We ran r²SCAN+U on Sr2Ti3O8 in Cmmm and found that its total magnetic moment per atom is 0.00 Bohr magnetons per atom.
When CuRbBr2 in C2/c is calculated with r²SCAN+rVV10, the total magnetic moment per atom is 0.00 Bohr magnetons per atom.
When InCa4O5 in I4/m is calculated with DFT-PBEsol, the total magnetic moment per atom is 0.00 Bohr magnetons per atom.
When Hg2Mg3Ba in C2/m is calculated with DFT-r2SCAN, the total magnetic moment per atom is 0.00 Bohr magnetons per atom.
When γ-calcium orthogermanate is calculated with DFT-HSE06, the total magnetic moment per atom is 0.00 Bohr magnetons per atom.
We ran DFT-r2SCAN on Tb2FeCo2 in Immm (remark: 4f moments left out) and found that its total magnetic moment per atom is 0.00 Bohr magnetons per atom.
We ran DFT-r2SCAN on HoNiO3 in Pnma (remark: 4f moments left out) and found that its total magnetic moment per atom is 0.20 Bohr magnetons per atom.
We ran DFT (LDA) on ZrSiTe in P4/nmm and found that its total magnetic moment per atom is 0.00 Bohr magnetons per atom.